Calculated properties

Compound & Case & Functional & Remark & Fermi contact term for ⁶⁹Ga [MHz] & ⁶⁹Ga anisotropic hyperfine parameter b (A∥ = a + 2b) [MHz] \\
\hline
Ga1 N1 & H$_{\mathrm{i}}$–Li$_{\mathrm{Ga}}$, charge +1, spin 1, about Cs symmetry, nucleus: Ga with 4 N at 1.93 to 1.95 Å, 1.95 Å from the atom with the most spin, mean of 2 alike, the higher in isotropic coupling's size of 2 such & DD-PBE0 on HSE06 geometries & the isotropic part lacks core polarization & -54.7 & 1.29 \\
monoclinic Ga$_{2}$O$_{3}$ & Zr$_{\mathrm{Ga}}$–Ca$_{\mathrm{Ga}}$, charge +1, spin 1/2, on the Ga site with 6 O at a mean 2.00 Å and the Ga site with 6 O at a mean 2.00 Å, about C1 symmetry, nucleus: Ga with 6 O at 1.94 to 2.08 Å, 4.35 Å from the atom with the most spin & PBEsol on HSE06 geometries & the isotropic part lacks core polarization & -12.4 & 0.79 \\